DFT results

Compound  Space group  Case  Functional  Result
CuRhV₆  Pm3̄  -  r2SCAN  lattice constant a 4.712 Å
CrScNa₂Se₄  P2/m  Cl on the Se site (ClSe) (next to 1 Cr, 3 Na and 2 Sc), 1/16 substitution  r2SCAN  lattice constant a 6.686 Å; lattice constant b 3.841 Å; lattice constant c 7.214 Å; mean distance from the doped site to its 6 nearest neighbours 2.863 Å; change in volume per atom 0.365 %